| Crystal | System | Functional | Remark | Gibbs free energy of intermediate 3 (bond cleaved, new group on the central atom) relative to the separated reactants at 25 °C [kJ/mol] | Free energy ΔG at 25 °C of transition state 4 (formation of the Si-O bond) relative to the free reactants [kJ/mol] | ΔG(INT4) vs. separated reactants, bond cleaved and new group bound to the center, 25 °C [kJ/mol] | G_rel of the fifth TS (3 H transfers) at 25 °C, referenced to the free reactants [kJ/mol] | Gibbs free energy of the product complex relative to the separated reactants at 25 °C [kJ/mol] |
|---|---|---|---|---|---|---|---|---|
| Si-Si bond-breaking attack of HF2⁻(aq) on the SiF3-SiH2OH cluster model of silicon | 3 extra explicit H2O, [etchant] = 1 M, associative pathway | DLPNO-CCSD(T)/CBS//B3LYP-D4 plus ωB97M-V/SMD solvation | this method missed its lab check | 19.5 | 31.4 | 11.2 | 33.3 | -174.9 |